r2SCAN meta-GGA predicts that ScMgAl (Cmmm) has a volume of 20.2 Å³/atom.

r2SCAN meta-GGA gives monoclinic Co5CsS4 (C2/m, monoclinic) a density of 5.31 g/cm³, an energy above competing phases of 117 meV/atom, a cohesive energy of 4.08 eV/atom and a states at Fermi level of 0.38 per eV per atom.

r2SCAN meta-GGA predicts that orthorhombic O7PbW2 (Fmm2, orthorhombic) has a density of 8.80 g/cm³, an energy above competing phases of 141 meV/atom and a cohesive energy of 5.90 eV/atom.

HSE06 hybrid DFT predicts that orthorhombic AuCs2CuO2 (Fmmm, orthorhombic) has a calculated least direct gap of 2.47 eV.

r2SCAN meta-GGA gives rhombohedral CLu2 (R-3m, rhombohedral) a largest atomic moment of 0.01 μB, a magnetisation of 0.03 T, a size of the spin polarisation at Fermi level of 33 % and a lead of parallel spins over the best other order of 4 meV per magnetic atom.

r2SCAN meta-GGA gives K4PbO4 (P-1) an energy to give off O2 of 3.45 eV per molecule and a mass that the first step gives off as O2 of 3.7 %.

r2SCAN meta-GGA predicts that orthorhombic Co5LaP3 (Cmcm, orthorhombic) has a largest atomic moment of 0.92 μB, a magnetisation of 0.32 T and a size of the spin polarisation at Fermi level of 32 %.

DFT (PBE) gives tetragonal Eu3O5Si (I4/mcm, tetragonal) a density of 7.33 g/cm³, a cohesive energy of 5.75 eV/atom and a states at Fermi level of 0.05 per eV per atom.